Simulation summary

Formula	Symmetry	System	Theory	Result
SrGaAlS4	#125	-	HSE06	calculated minimum direct energy gap 4.119 eV; directionally averaged hole effective mass (harmonic mean) 0.858 m_e
BiGaSb2S6	#160	using the BiInSb2S6 cell parameters	M08-HX	calculated minimum direct energy gap 3.161 eV